{"compound": "Ba₂AuSb", "space_group": "Fm-3m", "system": "(110) slab, 8.6 Å film", "method": "GW (G₀W₀@PBEsol)", "calculated minimum vertical band gap [eV]": 1.274}
{"compound": "ordered Hg₀.₈Zn₀.₂Se₀.₈Te₀.₂", "space_group": "Imm2", "system": "(010) slab, 8.7 Å film", "method": "hybrid DFT (HSE06)", "calculated minimum vertical band gap [eV]": 1.208}
{"compound": "SnPt₂Se₆", "space_group": "P-31m", "system": "nanosheet, 2 layers", "method": "optB88-vdW", "calculated minimum vertical band gap [eV]": 1.060}
{"compound": "Ca₂AsI", "space_group": "R-3m", "system": "(11-20) slab, 10.8 Å film", "method": "TASK", "calculated minimum vertical band gap [eV]": 2.402}
{"compound": "Pb5STe4", "space_group": "C2/m", "system": "(010) surface, 6.7 Å film", "method": "hybrid DFT (HSE06)", "calculated minimum vertical band gap [eV]": 0.601}
{"compound": "BeZnTe₂", "space_group": "Cm", "method": "hybrid DFT (HSE06)", "calculated minimum vertical band gap [eV]": 2.980}
{"compound": "SrAuP", "space_group": "P2₁3", "system": "(001) slab, 9.8 Å film", "method": "HISS", "calculated minimum vertical band gap [eV]": 1.167}
{"compound": "ZnTe", "space_group": "F-43m", "system": "(110) surface, 4.3 Å film", "method": "HSE06@PBE", "calculated minimum vertical band gap [eV]": 3.232, "lab value": "bulk ZnTe (F-43m): band gap 2.26 eV (298 K)"}
{"compound": "Tl₅BiTe₄", "system": "(110)-cut slab, about 9 Å thick (on the ordered crystal's own axes), with In for the outermost Tl", "method": "HSE12s", "calculated minimum vertical band gap [eV]": 1.099}
{"compound": "ordered Ga₀.₅Al₀.₅N", "space_group": "Pna2₁", "system": "(010) slab, 15.7 Å film", "method": "hybrid DFT (HSE06)", "calculated minimum vertical band gap [eV]": 3.882}
{"compound": "CsNa₂H₂F", "space_group": "Immm", "system": "(010) slab, 6.9 Å film", "method": "hybrid DFT (HSE06)", "calculated minimum vertical band gap [eV]": 4.054}
{"compound": "FrNa2AsS4", "space_group": "I-42m", "system": "(100) surface, 14.4 Å film", "method": "HISS", "calculated minimum vertical band gap [eV]": 3.636}
{"compound": "ordered InGaS₀.₅Te₂.₅", "space_group": "Cm", "method": "hybrid DFT (HSE06)", "calculated minimum vertical band gap [eV]": 0.756}
{"compound": "ordered In₀.₅Ga₀.₅Sb", "space_group": "Pmc2₁", "system": "(110) slab, 15.4 Å film", "method": "hybrid DFT (HSE06)", "calculated minimum vertical band gap [eV]": 1.021, "lab value": "bulk In0.5Ga0.5Sb (alloy, F-43m): band gap 0.43 eV"}
{"compound": "K₂Sn₃Te₅", "space_group": "C2/m", "system": "(100) slab, 6.8 Å film", "method": "hybrid DFT (HSE06)", "calculated minimum vertical band gap [eV]": 0.672}
{"compound": "K2CdSbH", "space_group": "P21/m", "system": "(100) surface, 7.1 Å film", "method": "hybrid DFT (HSE06)", "calculated minimum vertical band gap [eV]": 1.233}